YNiAuSi<sub>2</sub> in I-4m2
functional: DFT-r2SCAN
absorption of a small sphere in water (400 to 700 nm): 15 μm²/μm³
absorption of a small sphere in water (700 to 1350 nm): 7.9 μm²/μm³

La<sub>4</sub>CO<sub>3</sub> in Cmmm
functional: DFT-r2SCAN
resistivity times mean free path along worst axis: 17.1 ×10⁻¹⁶ Ω m²

Sr<sub>2</sub>CaSn<sub>5</sub> in Cmcm
functional: DFT-r2SCAN
absorption of a small sphere in water (400 to 700 nm): 14 μm²/μm³
absorption of a small sphere in water (700 to 1350 nm): 4.4 μm²/μm³

La<sub>4</sub>RuRh in C2/c
functional: DFT-r2SCAN
field gradient Vzz (Ru): 4.18 ×10²¹ V/m²
field gradient's asymmetry (Ru): 0.25
quadrupole coupling size (Ru): 46.5 MHz
highest NQR line (Ru): 13.8 MHz
field gradient Vzz (Rh): 3.63 ×10²¹ V/m²
field gradient's asymmetry (Rh): 0.77

RbK2(CO3)2 in R-3m
functional: DFT-r2SCAN
interband ε2 (3 eV): 0.00
interband ε2 (5 eV): 0.00

Pb<sub>3</sub>GeBr<sub>8</sub> in R-3m
functional: r2SCAN+rVV10
electrons per atom (filled shells, Br 4p): 5.3
band centre from the valence band top (filled shells, Br 4p): -1.94 eV

In6ReO12 in R-3
functional: r2SCAN shifted to the HSE06 gap
refractive index at long wavelengths: 2.22
electronic permittivity: 4.95
refractive index at 589 nm: 2.15
birefringence at long wavelengths: 0.054
birefringence at 589 nm: 0.194
onset of direct absorption at 1 per μm: 1.57 eV

Ho2CrS4 in Pca21
functional: DFT-HSE06
remark: 4f levels left out
computed band gap: 1.22 eV

La3Al5S12 in Ia-3d
functional: DFT-r2SCAN
energy above hull: 0.0 meV/atom
cohesive energy: 5.02 eV/atom
density: 3.55 g/cm³

Y4Mg2C in Cmmm
functional: DFT-r2SCAN
elastic constant (C44): 50.7 GPa
elastic constant (C55): 45.2 GPa
elastic constant (C66): 52.5 GPa

C<sub>13</sub>H<sub>9</sub>FN<sub>4</sub>O<sub>4</sub> in P-1
functional: r2SCAN+rVV10
hole mass (at 16° from the normal to the bc plane): 1.8 m_e
hole mass (at 12° from b): 7.5 m_e
hole mass (at 2° from the normal to the ab plane): 31 m_e

ScCo6Ga5 in Cmmm
functional: DFT-r2SCAN
computed band gap: 0.00 eV